Calculated properties

## Ga₅Al₃N₄P₄ (space group R3m), neutral interstitial oxygen atom, 48-site supercell, all Δμ = 0 relative to the elemental phases
PBEsol results
E_form: -2.27 eV

## Rb₂NaP (space group P6₃/mmc), neutral vacancy on the sodium sublattice, 32-site supercell, all Δμ = 0 relative to the elemental phases
r2SCAN+D4 results
E_form: 1.24 eV

## ScAgSe₂ (space group P-42₁m), neutral vacancy on the scandium sublattice, 32-site supercell, all Δμ = 0 relative to the elemental phases
r²SCAN results
E_form: 6.24 eV

## body-centered tetragonal niobium dioxide (space group I4₁/a), neutral vacancy on the oxygen sublattice (site 3 of 4), 48-atom cell, O-rich growth conditions
MACE-MPA-0 (machine-learned potential) results
E_form: 5.15 eV

## BaMg₂MnSe₄ (space group P2₁/m), neutral vacancy on the manganese sublattice, 32-site supercell, all Δμ = 0 relative to the elemental phases
r²SCAN results
remark: doubtful: it includes the strain energy of another functional's geometry
E_form: 2.43 eV

## SrPtGa₆ (space group P4/mmm), neutral vacancy on the platinum sublattice, 32-site supercell, all Δμ = 0 relative to the elemental phases
WC results
remark: doubtful: it includes the strain energy of another functional's geometry
E_form: 2.53 eV

## ScHfSb (space group P4/nmm), neutral Sc interstitial, 24-atom cell, from the pure elements
PET-OMat-S (machine-learned potential) results
E_form: 2.75 eV

## RbTlClBr (space group P4/mmm), neutral bromine self-interstitial, 32-site supercell, all Δμ = 0 relative to the elemental phases
r²SCAN results
E_form: 0.32 eV

## Ca3Au4Zn7 (space group P-1), neutral Au vacancy (5-fold site), 28-atom cell, from the pure elements
BEEF-vdW results
remark: doubtful: it includes the strain energy of another functional's geometry
E_form: 1.56 eV

## YRhBi2 (space group P4/nmm), neutral Rh vacancy, 32-atom cell, from the pure elements
r²SCAN results
E_form: 0.13 eV

## MoPtNi₂ (space group I4/mmm), neutral vacancy on the platinum sublattice, 32-site supercell, all Δμ = 0 relative to the elemental phases
SOGGA results
E_form: 2.72 eV

## Ta₃W₃Mo₂ (space group P-1), neutral molybdenum on the tantalum site (next to 8 W), 32-site supercell, all Δμ = 0 relative to the elemental phases
r2SCAN+SOC results
remark: doubtful: it includes the strain energy of another functional's geometry
E_form: 0.19 eV

## Ga₃BAs₄ (space group P1), neutral arsenic on the gallium site (site 2 of 3), 32-site supercell, all Δμ = 0 relative to the elemental phases
HSE06 results
remark: doubtful: it includes the strain energy of another functional's geometry
E_form: 2.69 eV

## InGa₃As₂Sb₂ (space group C2), neutral indium on the arsenic site, 32-site supercell, all Δμ = 0 relative to the elemental phases
optB88-vdW results
remark: doubtful: it includes the strain energy of another functional's geometry
E_form: 1.78 eV

## YGa2Sb (space group P4/mmm), neutral Y-on-Sb antisite, 32-atom cell, from the pure elements
HSE06 results
remark: doubtful: it includes the strain energy of another functional's geometry
E_form: 0.63 eV

## In₆AlSb₇ (space group Imm2), neutral vacancy on the antimony sublattice (site 1 of 4), 28-site supercell, all Δμ = 0 relative to the elemental phases
r2SCAN+SOC results
remark: doubtful: it includes the strain energy of another functional's geometry
E_form: 2.57 eV

## TiAl₇ (space group Fm-3m), neutral aluminum on the titanium site, 32-atom cell, Al-rich growth conditions
HSE06 results
remark: doubtful: it includes the strain energy of another functional's geometry
E_form: 0.20 eV

## HfZr₂Rh₂NiAl₃ (space group Cm), neutral vacancy on the aluminum sublattice (site 1 of 2), 27-site supercell, all Δμ = 0 relative to the elemental phases
r²SCAN results
E_form: 2.84 eV

## TiNiSi₄ (space group C2/m), neutral silicon on the nickel site, 36-site supercell, all Δμ = 0 relative to the elemental phases
MACE-MPA-0 (machine-learned potential) results
E_form: 2.77 eV

## cerium ditelluride (space group P4/nmm), neutral vacancy on the tellurium sublattice (8-fold site), 24-atom cell, Ce-rich growth conditions
MACE-MPA-0 (machine-learned potential) results
E_form: -1.61 eV

## La₂Ru₃RhGe₄ (space group P-4m2), neutral lanthanum self-interstitial, 30-site supercell, all Δμ = 0 relative to the elemental phases
PBEsol results
E_form: 5.13 eV

## La₃Cu₃Al (space group P2₁/m), neutral vacancy on the lanthanum sublattice (15-fold site), 28-site supercell, all Δμ = 0 relative to the elemental phases
r2SCAN+rVV10 results
E_form: 2.26 eV

## Mg₂Zn₄SeTe₅ (space group P3m1), neutral zinc on the magnesium site (site 1 of 2), 36-site supercell, all Δμ = 0 relative to the elemental phases
PBEsol results
E_form: 0.79 eV

## HfZrSnN (space group P-6m2), neutral Zr-on-Hf antisite, 32-atom cell, from the pure elements
PBEsol results
E_form: -0.25 eV

## Ga3Al2N4P (space group Cm), neutral Al-on-Ga antisite (site 1 of 3), 30-atom cell, from the pure elements
r²SCAN results
E_form: -1.50 eV

## Mn₂FeC₆N₆ (space group P-31m), neutral vacancy on the manganese sublattice, 30-site supercell, all Δμ = 0 relative to the elemental phases
r²SCAN results
remark: doubtful: it includes the strain energy of another functional's geometry
E_form: 4.08 eV

## Ba2Cu4SnSb3 (space group P-4m2), neutral B interstitial, 30-atom cell, from the pure elements
SCAN+rVV10 results
remark: doubtful: it includes the strain energy of another functional's geometry
E_form: 2.29 eV

## MgYSc2O (space group P4/mmm), neutral Sc interstitial, 30-atom cell, from the pure elements
vdW-DF2 results
remark: doubtful: it includes the strain energy of another functional's geometry
E_form: 4.06 eV

## Pb₇SeTe₆ (space group I4/mmm), neutral vacancy on the lead sublattice (site 2 of 4), 28-site supercell, all Δμ = 0 relative to the elemental phases
LDA results
remark: doubtful: it includes the strain energy of another functional's geometry
E_form: 1.75 eV

## ZrMoS₄ (space group P-3m1), neutral sulfur self-interstitial, 48-site supercell, all Δμ = 0 relative to the elemental phases
rVV10 results
remark: doubtful: the cells may differ in a second way, such as a distortion that only some of them made, so their differences needn't come from the stated change
E_form: 1.37 eV

## CoPdO₃ (space group R-3), neutral vacancy on the palladium sublattice, 40-site supercell, all Δμ = 0 relative to the elemental phases
SCAN+rVV10 results
remark: doubtful: it includes the strain energy of another functional's geometry
E_form: 0.00 eV

## Ca₃La₅Se₈ (space group R-3m), neutral vacancy on the selenium sublattice (next to 3 Ca and 3 La), 32-site supercell, all Δμ = 0 relative to the elemental phases
r²SCAN results
E_form: 4.99 eV